## the gas-phase ligand exchange NbH3Cp2 + Al(CH3)3 → NbH2(CH3)Cp2 + AlH(CH3)2
PW6B95-D3(BJ)//ωB97X-D3(BJ) results
remark: not checked against measurements
ΔHr(T = 298 K): 71.8 kJ/mol

## the gas-phase oxidative addition Co(CO)2(NO) + CH4 → CoH(CH3)(CO)2(NO)
PW6B95-D3(BJ)//ωB97X-D3(BJ) results
remark: the same calculation in ωB97M-V missed its lab check on transition metals' reaction enthalpies; spin-contaminated; a species has a lower, rearranged form; the path may end in a higher isomer of the product
ΔHr(T = 298 K): 103.7 kJ/mol

## gas-phase reaction CH2CHCHCCH2 → CH2CHCHCCH + H
r²SCAN-D4//PBE0-D3(BJ) results
ΔHr(T = 298 K): 333.7 kJ/mol

## gas-phase reaction V(vinyl)4 → VH(vinyl)3 + C2H2
ωB97M-V//PBE0-D3(BJ) results
remark: not checked against measurements
298 K reaction enthalpy: 170.4 kJ/mol
reaction Gibbs energy, ΔrG, at T = 298 K and p = 1 bar: 132 kJ/mol
reaction Gibbs energy, ΔrG, at T = 500 K and p = 1 bar: 102 kJ/mol
reaction Gibbs energy, ΔrG, at T = 700 K and p = 1 bar: 72 kJ/mol

## oxidative addition RuCl2(CO)2(g) + HCl(g) → RuHCl3(CO)2(g)
PW6B95-D3(BJ)//ωB97X-D3(BJ) results
remark: the same calculation in ωB97M-V missed its lab check on transition metals' reaction enthalpies
ΔHr(T = 298 K): 67.3 kJ/mol

## gas-phase reaction Al(EtCp)Cl2 → Al(EtCp)Cl + Cl
rev-vdW-DF2//PBE0-D3(BJ) results
remark: not checked against measurements
ΔHr(T = 298 K): 452.9 kJ/mol

## gas-phase reaction Mo(N(CH3)2)4 → MoH(N(CH3)2)3 + CH3NCH2
ωB97M-V//PBE0-D3(BJ) results
remark: not checked against measurements; a ground state's spin is unsure
ΔHr(T = 298 K): 176.1 kJ/mol

## reaction of WF6 with SiH2Cl2 to form W(SiHCl2)F5 and HF in the gas phase
PBE0-D3(BJ)//ωB97X-D3(BJ) results
remark: not checked against measurements
ΔHr(T = 298 K): 148.9 kJ/mol

## oxidative addition RhCl(CO)(g) + CH4(g) → RhH(CH3)Cl(CO)(g)
CCSD(T)//ωB97X-D3(BJ) results
remark: the same calculation in ωB97M-V missed its lab check on transition metals' reaction enthalpies
ΔHr(T = 298 K): -73.3 kJ/mol

## gas-phase reaction AlH2(N(CH3)2) → AlH(N(CH3)2) + H
ωB97M(2)//PBE0-D3(BJ) results
remark: not checked against measurements
ΔHr(T = 298 K): 361.2 kJ/mol

## the gas-phase reaction As(NHMe)3 → AsH(NHMe)2 + HN=CH2
r²SCAN-D4//PBE0-D3(BJ) results
remark: not checked against measurements
298 K reaction enthalpy: 119.7 kJ/mol

## gas-phase reaction AlMe2(NEt2) → AlMe2(NHEt) + C2H4
PBE0-D3(BJ) results
remark: not checked against measurements
298 K reaction enthalpy: 84.1 kJ/mol
entropy change of the reaction at 298 K and 1 bar: 173 J/(mol K)